band alignment (HSE06, as a correction to r²SCAN) gives the (21-1) surface plane of Hf2ThO6 (No. 14) a conduction-band discontinuity ΔEC with respect to GaN (HSE06 hybrid functional) of 1.07 eV, a HSE06 valence band offset (hole barrier) from GaN of 1.49 eV and a limiting band-offset barrier for carriers from GaN at the most stable face (HSE06) of 1.07 eV.